At the PBEsol+D3(BJ) level, tetragonal As1 B2 P1 (No. 122) shows an enthalpy of formation of -0.24 eV atom⁻¹. According to DFT-r2SCAN, rhombohedral As1 B5 P2 Sb2 (No. 160) has an enthalpy of formation of 0.05 eV atom⁻¹. At the r2SCAN+rVV10+SOC level, monoclinic F2 H18 N2 Pb6 Pd1 (No. 12) shows an enthalpy of formation of 0.15 eV atom⁻¹. According to SevenNet-l3i5 (machine-learned potential), cubic Co4 Cu1 W1 (No. 216) has an enthalpy of formation of 0.02 eV atom⁻¹. According to DFT-HSE06, Pb2HgSe2Cl2 (C2/m) (remark: doubtful: it relaxed to a cell whose proportions differ from the given one's by over 8%) has an enthalpy of formation of -0.70 eV atom⁻¹. At the RPA@r2SCAN level, epsilon-Ni3N (remark: doubtful: it includes the strain energy of another functional's geometry) shows an enthalpy of formation of 0.11 eV atom⁻¹. At the DFT-r2SCAN level, orthorhombic Bi1 Cl4 Cu2 S2 Sb1 (No. 38) shows an enthalpy of formation of -0.68 eV atom⁻¹. At the optB88-vdW level, cubic Se3 W1 (No. 221) (remark: doubtful: it includes the strain energy of another functional's geometry) shows an enthalpy of formation of 0.25 eV atom⁻¹. At the DFT-r2SCAN level, monoclinic Cu1 Ir2 Zr2 (No. 15) shows an enthalpy of formation of -0.66 eV atom⁻¹. According to DFT-PBEsol, NiCo2Ir2ZnGa2 (P4mm) has an enthalpy of formation of -0.20 eV atom⁻¹. According to DFT-PBEsol, monoclinic Pb5 S2 Se4 Sn1 (No. 12) has an enthalpy of formation of -0.52 eV atom⁻¹. At the DFT-r2SCAN level, TaWNiAl5 (Pmm2) shows an enthalpy of formation of -0.27 eV atom⁻¹. At the DFT-PBEsol level, orthorhombic O3 Sn1 Zn1 (No. 38) shows an enthalpy of formation of -1.37 eV atom⁻¹. At the r2SCAN+D3(BJ) level, V2ReS3Se3 (Cm) shows an enthalpy of formation of -0.87 eV atom⁻¹. According to DFT-PBEsol, MnTa2Se4 (C2/m) has an enthalpy of formation of -0.68 eV atom⁻¹. At the DFT (LDA) level, orthorhombic S4 Sc5 Se1 (No. 71) (remark: doubtful: it includes the strain energy of another functional's geometry) shows an enthalpy of formation of -2.03 eV atom⁻¹.